Simulation summary

Ga2TiO4Se in P21/c was studied in r2SCAN+U+rVV10, where its volume equals 13.3 Å³/atom.

Within r2SCAN meta-GGA, NiGe6 in I4/mmm is found to have a volume of 18.4 Å³/atom.

Within r2SCAN+rVV10, MgGe2Bi2 in I4/mmm is found to have a volume of 26.1 Å³/atom.

Zn3VO5 in C2 was studied in r2SCAN+U, where its volume equals 10.4 Å³/atom.